O3 Sr1 Zr1 in C2/m, No. 12 was studied in r²SCAN, where its electrons per atom (filled shells, Zr 4d) equals 1.8, its band centre from the valence band top (filled shells, Zr 4d) equals -2.69 eV, its electrons per atom (filled shells, O 2p) equals 5.1 and its band centre from the valence band top (filled shells, O 2p) equals -1.63 eV.
Within r2SCAN+rVV10, C16H17NO6 in P-1, No. 2 is found to have an electrons per atom (filled shells, C 2p) of 2.7, a band centre from the valence band top (filled shells, C 2p) of -4.95 eV, an electrons per atom (filled shells, H 1s) of 0.7, a band centre from the valence band top (filled shells, H 1s) of -5.27 eV, an electrons per atom (filled shells, O 2p) of 4.4 and a band centre from the valence band top (filled shells, O 2p) of -3.92 eV.
Nb1 O7 Si2 Sr1 in C2, No. 5 was studied in r²SCAN, where its electrons per atom (filled shells, Nb 4d) equals 2.8, its band centre from the valence band top (filled shells, Nb 4d) equals -5.01 eV, its electrons per atom (filled shells, Si 3p) equals 0.9, its band centre from the valence band top (filled shells, Si 3p) equals -7.36 eV, its electrons per atom (filled shells, O 2p) equals 5.1 and its band centre from the valence band top (filled shells, O 2p) equals -5.74 eV.
N12 P6 Te1 Zn4 in I-43m, No. 217 was studied in r²SCAN, where its electrons per atom (filled shells, Zn 3d) equals 10, its band centre from the valence band top (filled shells, Zn 3d) equals -5.10 eV, its electrons per atom (filled shells, P 3p) equals 1.4, its band centre from the valence band top (filled shells, P 3p) equals -6.84 eV, its electrons per atom (filled shells, N 2p) equals 4.5 and its band centre from the valence band top (filled shells, N 2p) equals -3.67 eV.
Within r2SCAN+rVV10, C26H37ClO6SSi in P1, No. 1 is found to have an electrons per atom (filled shells, O 2p) of 4.6, a band centre from the valence band top (filled shells, O 2p) of -4.02 eV, an electrons per atom (filled shells, S 3p) of 1.7, a band centre from the valence band top (filled shells, S 3p) of -7.46 eV, an electrons per atom (filled shells, Cl 3p) of 5.0 and a band centre from the valence band top (filled shells, Cl 3p) of -3.60 eV.
Within r²SCAN, NbNiRhGa in I-4m2 is found to have an electrons per atom (filled shells, Ga 4s) of 1.1, a band centre from the Fermi level (filled shells, Ga 4s) of -7.74 eV, an electrons per atom (filled shells, Ga 4p) of 2.5 and a band centre from the Fermi level (filled shells, Ga 4p) of -3.73 eV.
Within r²SCAN, Ag1 Lu1 O1 Te1 in P4/nmm, No. 129 is found to have an electrons per atom (filled shells, Ag 4d) of 9.9, a band centre from the valence band top (filled shells, Ag 4d) of -4.66 eV, an electrons per atom (filled shells, Lu 5d) of 1.4, a band centre from the valence band top (filled shells, Lu 5d) of -4.62 eV, an electrons per atom (filled shells, Lu 4f) of 14 and a band centre from the valence band top (filled shells, Lu 4f) of -4.83 eV.
Within r²SCAN, Ag1 Mg2 Sc1 in Cmcm, No. 63 is found to have an electrons per atom (filled shells, Sc 3d) of 2.0, a band centre from the Fermi level (filled shells, Sc 3d) of -1.14 eV, an electrons per atom (filled shells, Ag 4d) of 9.8 and a band centre from the Fermi level (filled shells, Ag 4d) of -5.46 eV.
F8 Li2 Sr1 Y1 in I-4, No. 82 was studied in r²SCAN, where its electrons per atom (filled shells, Y 4d) equals 0.9, its band centre from the Fermi level (filled shells, Y 4d) equals -2.06 eV, its electrons per atom (filled shells, F 2p) equals 5.6 and its band centre from the Fermi level (filled shells, F 2p) equals -1.26 eV.
C15H10O6Zn in P2/c, No. 13 was studied in r2SCAN+rVV10, where its electrons per atom (filled shells, O 2p) equals 4.8 and its band centre from the valence band top (filled shells, O 2p) equals -3.52 eV.
Ni2SbTe in P-3m1 was studied in r2SCAN+rVV10, where its electrons per atom (filled shells, Ni 3d) equals 8.9, its band centre from the Fermi level (filled shells, Ni 3d) equals -2.00 eV, its electrons per atom (filled shells, Sb 5s) equals 1.7, its band centre from the Fermi level (filled shells, Sb 5s) equals -9.83 eV, its electrons per atom (filled shells, Sb 5p) equals 3.4 and its band centre from the Fermi level (filled shells, Sb 5p) equals -4.10 eV.
La2 O2 Sb3 Sr4 in I4/mmm, No. 139 was studied in r2SCAN+rVV10, where its electrons per atom (filled shells, La 5d) equals 1.8, its band centre from the Fermi level (filled shells, La 5d) equals -3.11 eV, its electrons per atom (filled shells, La 4f) equals 0.2, its band centre from the Fermi level (filled shells, La 4f) equals -3.01 eV, its electrons per atom (filled shells, Sb 5s) equals 1.7 and its band centre from the Fermi level (filled shells, Sb 5s) equals -9.60 eV.
Within r2SCAN+U, Br3 Cl1 Pu2 in C2/m, No. 12 is found to have an electrons per atom (filled shells, Pu 6d) of 1.1, a band centre from the valence band top (filled shells, Pu 6d) of -5.76 eV, an electrons per atom (filled shells, Pu 5f) of 6.0, a band centre from the valence band top (filled shells, Pu 5f) of -0.54 eV, an electrons per atom (filled shells, Br 4p) of 5.3 and a band centre from the valence band top (filled shells, Br 4p) of -5.15 eV.
Gd2IrO6 in P212121 was studied in r²SCAN, where its electrons per atom (filled shells, Gd 5d) equals 1.1, its band centre from the valence band top (filled shells, Gd 5d) equals -3.28 eV, its electrons per atom (filled shells, Gd 4f) equals 7.1, its band centre from the valence band top (filled shells, Gd 4f) equals -2.82 eV, its electrons per atom (filled shells, Ir 5d) equals 6.0 and its band centre from the valence band top (filled shells, Ir 5d) equals -4.93 eV.
Ag2 Al2 La1 in P4/nmm, No. 129 was studied in r²SCAN, where its electrons per atom (filled shells, La 5d) equals 2.2, its band centre from the Fermi level (filled shells, La 5d) equals -1.91 eV, its electrons per atom (filled shells, La 4f) equals 0.1, its band centre from the Fermi level (filled shells, La 4f) equals -1.56 eV, its electrons per atom (filled shells, Ag 4d) equals 9.7 and its band centre from the Fermi level (filled shells, Ag 4d) equals -5.44 eV.
K2 Np1 S4 Tl1 in P2/m, No. 10 was studied in r2SCAN+rVV10, where its electrons per atom (filled shells, K 3p) equals 6.0, its band centre from the valence band top (filled shells, K 3p) equals -13.54 eV, its electrons per atom (filled shells, Tl 6s) equals 1.8, its band centre from the valence band top (filled shells, Tl 6s) equals -3.91 eV, its electrons per atom (filled shells, Tl 6p) equals 1.1 and its electrons per atom (filled shells, Np 6d) equals 2.4.
Within r²SCAN, Pd2 Sb1 Sn1 Sr1 in P4/nmm, No. 129 is found to have an electrons per atom (filled shells, Sb 5s) of 1.6, a band centre from the Fermi level (filled shells, Sb 5s) of -9.81 eV, an electrons per atom (filled shells, Sb 5p) of 3.8 and a band centre from the Fermi level (filled shells, Sb 5p) of -3.19 eV.
Au1 Ni6 Sc12 in Im-3, No. 204 was studied in r²SCAN, where its electrons per atom (filled shells, Sc 3d) equals 1.9, its band centre from the Fermi level (filled shells, Sc 3d) equals -1.45 eV, its electrons per atom (filled shells, Ni 3d) equals 8.9, its band centre from the Fermi level (filled shells, Ni 3d) equals -2.23 eV, its electrons per atom (filled shells, Au 5d) equals 9.5 and its band centre from the Fermi level (filled shells, Au 5d) equals -4.79 eV.
Mn1 Ni7 in Fm-3m, No. 225 was studied in r²SCAN, where its electrons per atom (filled shells, Mn 3d) equals 5.7, its band centre from the Fermi level (filled shells, Mn 3d) equals -2.73 eV, its electrons per atom (filled shells, Ni 3d) equals 8.8 and its band centre from the Fermi level (filled shells, Ni 3d) equals -2.29 eV.
In1 Ir4 Mg1 Sc2 in P4/mmm, No. 123 was studied in r²SCAN, where its electrons per atom (filled shells, Sc 3d) equals 1.9, its band centre from the Fermi level (filled shells, Sc 3d) equals -2.57 eV, its electrons per atom (filled shells, Ir 5d) equals 8.2, its band centre from the Fermi level (filled shells, Ir 5d) equals -2.38 eV, its electrons per atom (filled shells, In 5s) equals 1.1 and its band centre from the Fermi level (filled shells, In 5s) equals -6.65 eV.
Ni3 O24 P6 Sn2 Ti1 in R3, No. 146 was studied in r2SCAN+U, where its electrons per atom (filled shells, Sn 5p) equals 0.9, its band centre from the valence band top (filled shells, Sn 5p) equals -6.35 eV, its electrons per atom (filled shells, P 3p) equals 1.1, its band centre from the valence band top (filled shells, P 3p) equals -5.58 eV, its electrons per atom (filled shells, O 2p) equals 5.0 and its band centre from the valence band top (filled shells, O 2p) equals -3.50 eV.
Within r²SCAN, V6Ga2N in I4/mmm is found to have an electrons per atom (filled shells, N 2p) of 4.1 and a band centre from the Fermi level (filled shells, N 2p) of -6.01 eV.
Within r2SCAN+U+rVV10, Cl7 Mo2 O2 Tl1 in Pmmn, No. 59 is found to have an electrons per atom (filled shells, O 2p) of 4.4, a band centre from the valence band top (filled shells, O 2p) of -4.00 eV, an electrons per atom (filled shells, Cl 3p) of 5.3 and a band centre from the valence band top (filled shells, Cl 3p) of -2.30 eV.
Within r2SCAN+rVV10, Sn1 Te3 Y1 in C2/m, No. 12 is found to have an electrons per atom (filled shells, Te 5p) of 4.4 and a band centre from the Fermi level (filled shells, Te 5p) of -2.78 eV.
CsKAgI3 in P21/m was studied in r2SCAN+rVV10, where its electrons per atom (filled shells, I 5p) equals 5.6 and its band centre from the valence band top (filled shells, I 5p) equals -1.05 eV.
Within r²SCAN, KYb(SO4)2 in P-1 is found to have an electrons per atom (filled shells, K 3p) of 6.0, a band centre from the valence band top (filled shells, K 3p) of -10.92 eV, an electrons per atom (filled shells, Yb 5d) of 1.2, a band centre from the valence band top (filled shells, Yb 5d) of -4.54 eV, an electrons per atom (filled shells, Yb 4f) of 13.1 and a band centre from the valence band top (filled shells, Yb 4f) of -1.48 eV.
Within r²SCAN, Ag2 La1 Sn2 in C2/m, No. 12 is found to have an electrons per atom (filled shells, Sn 5s) of 1.5, a band centre from the Fermi level (filled shells, Sn 5s) of -7.50 eV, an electrons per atom (filled shells, Sn 5p) of 3.0 and a band centre from the Fermi level (filled shells, Sn 5p) of -2.60 eV.
Within r²SCAN, H7 K3 Mg2 in I4/mmm, No. 139 is found to have an electrons per atom (filled shells, K 3p) of 6.0, a band centre from the valence band top (filled shells, K 3p) of -12.87 eV, an electrons per atom (filled shells, H 1s) of 1.6 and a band centre from the valence band top (filled shells, H 1s) of -1.54 eV.
Within r2SCAN+rVV10, H6 N1 O4 P1 in P2_12_12_1, No. 19 is found to have an electrons per atom (filled shells, O 2p) of 5.0 and a band centre from the valence band top (filled shells, O 2p) of -2.61 eV.
Ga6 Mn6 Zr1 in Imm2, No. 44 was studied in r²SCAN, where its electrons per atom (filled shells, Ga 4p) equals 2.4 and its band centre from the Fermi level (filled shells, Ga 4p) equals -3.37 eV.
As1 Mg1 Ni2 O6 in P1, No. 1 was studied in r2SCAN+U, where its electrons per atom (filled shells, O 2p) equals 5.1 and its band centre from the valence band top (filled shells, O 2p) equals -3.44 eV.
Y3IrPdAgIn3 in P-6 was studied in r²SCAN, where its electrons per atom (filled shells, Y 4d) equals 2.0, its band centre from the Fermi level (filled shells, Y 4d) equals -2.29 eV, its electrons per atom (filled shells, Ir 5d) equals 8.1, its band centre from the Fermi level (filled shells, Ir 5d) equals -2.42 eV, its electrons per atom (filled shells, Pd 4d) equals 9.3 and its band centre from the Fermi level (filled shells, Pd 4d) equals -3.03 eV.